Computed values

Q: What does DFT-PBEsol give for matlockite (PbFCl) [P4/nmm] (at 6 GPa)?
A: The electron band mass is 0.38 mₑ.

Q: What does DFT (LDA) give for Pb2TiZrO6 [Pmm2] (remark: doubtful)?
A: The electron band mass is 0.97 mₑ.